First-principles data

1. RuH₂(PF₃)₄ adsorbed on the CH₃CH(CH₂)CH₃-precovered Al-terminated RuAl(100) surface (1.9 CH₃CH(CH₂)CH₃/nm²), 1.61 nm² cell: rev-vdW-DF2 (remark: an adsorbed state may be short-lived) largest Ru-P bond length inside the adsorbate 2.26 Å, largest F-P bond length inside the adsorbate 1.58 Å, largest Ru-H bond length inside the adsorbate 1.70 Å